First-principles data

With r2SCAN, we obtain for N_O in amorphous In-Ga oxide (In:Ga = 1:2) (O site, original bond lengths 1.82 Å (Ga), 2.10 Å (In), 2.21 Å (In)) (remark: a learned potential made the glass; not checked against measurements, and a related check on crystals missed; a single hole may be bound too weakly; one site in one model) a (+/0) donor level below the conduction band of 1.48 eV, a (0/-) acceptor level below the conduction band of 0.58 eV, a (+/0) donor level above the valence band of 0.26 eV and a (0/-) acceptor level above the valence band of 1.17 eV.